Simulation summary

| crystal | space group | case | theory | remark | surface energy [J/m²] |
|---|---|---|---|---|---|
| hafnium cobalt nitride (Hf2CoN2) | I4/mmm | (0 0 1) face, 17.4 Å slab | r2SCAN | doubtful: the cells may be in different spin or electronic states, so their differences needn't come from the stated change | 1.59 |
| Ir2Pt intermetallic | Cmcm | (0 0 1) face, 9.6 Å slab | PET-OMat-S (machine-learned potential) | - | 2.47 |
| LaRhNiAl2 intermetallic | P4/nmm | (1 0 0) face, 8.5 Å slab | HSE06 | doubtful: it includes the strain energy of another functional's geometry | 1.50 |
| La3Rh4Ga2 intermetallic | C2/m | (0 1 0) face, 8.4 Å slab | r2SCAN | - | 1.20 |
| ordered K0.5Li0.5Br | Cmcm | (0 1 0) face, 21.7 Å slab | HSE06 | - | 0.21 |
| CaTi2N3 | Immm | (010) surface, 8.3 Å film | mBEEF | doubtful: it includes the strain energy of another functional's geometry | 1.17 |
| scandium aluminum germanide (Sc2Al3Ge2) | C2/m | (1 0 0) face, 4.8 Å slab | PBEsol | - | 1.33 |
| palladium selenide (PdSe) | P4_2/mmc | (1 0 1) face, 6.3 Å slab | HSE06 | doubtful: it includes the strain energy of another functional's geometry | 0.53 |
| tantalum ruthenium cobalt silicide (Ta2RuCoSi2) | R-3m | (11-20) face, 3.9 Å slab | PBEsol | - | 2.11 |
| BaCuBiAs | P4/nmm | (100) surface, 10.9 Å film | SevenNet-0 (machine-learned potential) | - | 0.33 |
| Ca8Mg2Rh intermetallic | C2/m | (0 0 1) face, 20.1 Å slab | PET-MAD-S 1.6 (machine-learned potential) | - | 0.53 |
| Cd2HgTe3 | Pmn21 | (100) surface, 9.2 Å film | r2SCAN | - | 0.22 |
| FePt2 | I4/mmm | (001) surface, 5.7 Å film | LDA+SOC | doubtful: it includes the strain energy of another functional's geometry | 2.06 |
| FePtNi intermetallic | C2 | (0 0 1) face, 10.6 Å slab | SevenNet-0 (machine-learned potential) | - | 1.26 |
| indium chromium oxide (InCrO3) | Pnma | (1 0 0) face, 8.0 Å slab | r2SCAN | not the ground state | 1.72 |
| Au4Al intermetallic | P2_13 | (0 0 1) face, 6.9 Å slab | HSE06 | doubtful: it includes the strain energy of another functional's geometry | 1.06 |